Computed values

| formula | space group | system | theory | result |
|---|---|---|---|---|
| CuAuSi<sub>3</sub> | Pmma, orthorhombic | spin-paired calculation | r²SCAN | calculated band gap 0.00 eV |
| Ag<sub>6</sub>Sn<sub>3</sub>Ge<sub>4</sub>Si<sub>3</sub>P<sub>12</sub> | R3, rhombohedral | - | r²SCAN+rVV10 | volume 20.0 Å³/atom |
| Cu<sub>2</sub>FeRhO<sub>4</sub> | P2/m, monoclinic | - | r²SCAN+U | calculated least direct gap 1.10 eV |
| Al2Rh4O9 | P-3c1 | - | HSE06 | volume 9.8 Å³/atom |
| LaNiGa<sub>2</sub> | Cmcm, orthorhombic | - | r²SCAN | shear modulus 38 GPa; Young's modulus 100 GPa |
| Sc<sub>3</sub>AlN<sub>2</sub> | P6<sub>3</sub>/mmc, hexagonal | - | linear response in r²SCAN | electron-phonon coupling λ in r2SCAN, with any correction for spin-orbit coupling 0.48 |
| VCrGa2 | Fm-3m | - | r²SCAN | volume 14.6 Å³/atom |
| MgCd<sub>2</sub>Sb<sub>2</sub> | I4<sub>1</sub>/acd, tetragonal | - | r²SCAN+rVV10 | shear modulus 18 GPa; Young's modulus 46 GPa |
| Cs8ZnIn10 | P4/nnc | - | r²SCAN | formation energy -0.28 eV/atom |
| Ga<sub>2</sub>Se<sub>5</sub> | I4/m, tetragonal | - | HSE06 | calculated band gap 2.19 eV |
| YThH<sub>4</sub> | I4<sub>1</sub>/amd, tetragonal | - | PBEsol | bulk modulus 92 GPa |
| CdSiAs<sub>2</sub> | I-42d, tetragonal | temperature: 300 | Boltzmann equation in PET-MAD, on a structure that the potential relaxed and DFT didn't | share of the lattice thermal conductivity that is tunnelling between modes at 300 K by the Boltzmann equation in a learned potential 1.35 %; share of the heat-carrying phonons' scattering that is by four-phonon collisions at 300 K by the Boltzmann equation in a learned potential 11.2 %; free path beyond which half of the heat is carried at 300 K by the Boltzmann equation in a learned potential 249.7 nm; lattice thermal conductivity along a at 300 K by the Boltzmann equation in a learned potential 8.96 W/(m K); lattice thermal conductivity along b at 300 K by the Boltzmann equation in a learned potential 8.96 W/(m K); lattice thermal conductivity along c at 300 K by the Boltzmann equation in a learned potential 8.45 W/(m K) |